Computed values

DFT (r2SCAN) predicts that a neutral Al vacancy (V_Al) (site 1 of 4) in Al2 As1 In1 N2 (Cm) (cell size N_atoms = 36) (remark: doubtful: a label or description may not fit the structure that was computed) has a density of states N(E) averaged over approximately EF ± 0.4 eV of 0.117 states/eV per atom.